First-principles data

Within r2SCAN, an O atom (bonded to 1 In, 1 Ga and 2 Zn; 3.46 Å from the defect) at interstitial H (charge +1; as a hydroxyl; nearest metals Ga at 2.3 Å, Zn at 2.4 Å, Zn at 2.4 Å, Ga at 2.7 Å and Ga at 3.0 Å) in amorphous In-Ga-Zn oxide (In:Ga:Zn = 1:4:1) (remark: such values missed their lab check; a learned potential made the glass) is found to have a quadrupole coupling C_Q of ¹⁷O of 2.01 MHz and a field-gradient asymmetry η of 0.85.
Within HSE06 on r2SCAN geometries, an O atom (bonded to 2 Ga and 1 Zn; to 2 Ga and 2 Zn without the defect; 2.08 Å from the defect) at an O vacancy (charge 0; the missing O was bonded to 3 Ga; nearest metals Ga at 1.5 Å, Ga at 1.6 Å, Ga at 2.2 Å, Ga at 3.1 Å and Zn at 3.5 Å) in amorphous Ga-Zn oxide (Ga:Zn = 5:1) (remark: such values missed their lab check; a learned potential made the glass) is found to have a quadrupole coupling C_Q of ¹⁷O of 4.89 MHz.
An O atom (bonded to 1 In, 1 Ga and 1 Zn; to 1 In, 2 Ga and 1 Zn without the defect; 2.88 Å from the defect) at interstitial H (charge -1; as a hydroxyl; nearest metals Ga at 2.4 Å, Ga at 2.8 Å, Zn at 2.8 Å, In at 2.9 Å and In at 3.1 Å) in In-Ga-Zn oxide (amorphous, 2:3:1 metal atomic ratio) was studied in r2SCAN (remark: such values missed their lab check; a learned potential made the glass; it may ionize in a larger cell; metals trap two of the electrons, and in HSE06 such forms are almost never as stable as charge +1; includes a lasting rearrangement of the glass), where its quadrupole coupling C_Q of ¹⁷O equals 5.37 MHz and its field-gradient asymmetry η equals 0.35.
Within LAK on r2SCAN geometries, an O atom (bonded to 3 In and 1 Ga; 3.26 Å from the defect) at an O vacancy (charge 0; the missing O was bonded to 4 In; nearest metals In at 1.8 Å, In at 2.0 Å, In at 2.4 Å, In at 2.7 Å and In at 3.9 Å) in In-Ga-Zn oxide (amorphous, 10:1:1 metal atomic ratio) (remark: such values missed their lab check; a learned potential made the glass) is found to have a quadrupole coupling C_Q of ¹⁷O of -2.18 MHz.
An O atom (bonded to 2 In, 1 Ga and 1 Zn; 3.19 Å from the defect) at an O vacancy with one H 3.5 Å away (charge -1; as H on metal; the missing O was bonded to 3 In and 1 Zn; the metals nearest to the vacant site are Zn at 1.5 Å, Zn at 1.7 Å, Zn at 1.8 Å, Zn at 2.4 Å and Zn at 3.2 Å) in a-InGaZnO₄ was studied in HSE06 on r2SCAN geometries (remark: such values missed their lab check; a learned potential made the glass; metals trap two of the electrons, and in HSE06 such forms are almost never as stable as charge +1; includes a lasting rearrangement of the glass), where its quadrupole coupling C_Q of ¹⁷O equals -3.09 MHz.
Within r2SCAN, an O atom (bonded to 2 Ga and 1 Zn; 3.33 Å from the defect) at an O vacancy (charge 0; the missing O was bonded to 2 Ga and 1 Zn; nearest metals Ga at 1.6 Å, Zn at 1.8 Å, Ga at 2.3 Å, Ga at 2.5 Å and Zn at 3.4 Å) in amorphous gallium-zinc oxide (2:1 Ga:Zn) (remark: such values missed their lab check; a learned potential made the glass) is found to have a quadrupole coupling C_Q of ¹⁷O of 5.33 MHz and a field-gradient asymmetry η of 0.45.
An O atom (bonded to 3 Ga; 2.82 Å from the defect) at an O vacancy with one H 4.3 Å away (charge +1; as H on metal; the missing O was bonded to 1 In and 2 Ga; the metals nearest to the vacant site are Ga at 1.9 Å, In at 2.0 Å, Ga at 2.3 Å, In at 2.9 Å and Ga at 3.5 Å) in amorphous In-Ga oxide (In:Ga = 1:2) was studied in r2SCAN (remark: such values missed their lab check; a learned potential made the glass), where its quadrupole coupling C_Q of ¹⁷O equals 6.55 MHz and its field-gradient asymmetry η equals 0.36.
An O atom (neighbours Zn at 1.88 Å (which has 3 O), Zn at 1.99 Å (4 O), In at 2.22 Å (5 O), In at 2.39 Å (6 O); 2.98 Å from the defect) at an O vacancy (charge +2; the missing O was bonded to 1 Ga and 2 Zn; nearest metals Zn at 2.1 Å, Zn at 2.3 Å, Ga at 2.9 Å, Zn at 3.1 Å and Zn at 3.2 Å) in amorphous In-Ga-Zn oxide (In:Ga:Zn = 1:1:4) was studied in LAK on r2SCAN geometries (remark: such values missed their lab check; a learned potential made the glass), where its quadrupole coupling C_Q of ¹⁷O equals 1.64 MHz and its field-gradient asymmetry η equals 0.62.
An O atom (bonded to 3 In and 1 Zn; 3.33 Å from the defect) at an O vacancy with one H 3.8 Å away (charge -1; as H on metal; the missing O was bonded to 3 In and 1 Zn; the metals nearest to the vacant site are Zn at 1.8 Å, In at 1.8 Å, In at 2.2 Å, Zn at 2.9 Å and In at 3.2 Å) in amorphous In-Zn oxide (In:Zn = 2:1) was studied in HSE06 on r2SCAN geometries (remark: such values missed their lab check; a learned potential made the glass; it may ionize in a larger cell; metals trap two of the electrons, and in HSE06 such forms are almost never as stable as charge +1), where its quadrupole coupling C_Q of ¹⁷O equals 2.61 MHz.
Within LAK on r2SCAN geometries, an O atom (bonded to 3 In and 1 Zn at 2.11 to 2.22 Å) in In-Ga-Zn oxide (amorphous, 3:2:1 metal atomic ratio) (defect-free, quenched sample 6) (remark: such values missed their lab check; a learned potential made the glass; the sign means little, as η is near 1) is found to have a quadrupole coupling C_Q of ¹⁷O of -3.24 MHz.
An O atom (bonded to 3 Ga; 2.46 Å from the defect) at interstitial H (charge -1; as H on metal; nearest metals Ga at 1.6 Å, Ga at 1.7 Å, Ga at 2.7 Å, Ga at 3.1 Å and Ga at 3.1 Å) in amorphous In-Ga oxide (In:Ga = 1:5) was studied in LAK on r2SCAN geometries (remark: such values missed their lab check; a learned potential made the glass; usually not the lowest form at this charge), where its quadrupole coupling C_Q of ¹⁷O equals 4.38 MHz.
Within r2SCAN, an O atom (bonded to 4 Zn; 2.93 Å from the defect) at an O vacancy holding one H (charge +1; as H on metal; the missing O was bonded to 2 In and 2 Zn; nearest metals Zn at 1.8 Å, In at 2.0 Å, In at 2.5 Å, Zn at 2.7 Å and In at 3.5 Å) in amorphous In-Ga-Zn oxide (In:Ga:Zn = 2:1:3) (remark: such values missed their lab check; a learned potential made the glass) is found to have a quadrupole coupling C_Q of ¹⁷O of 1.16 MHz and a field-gradient asymmetry η of 0.47.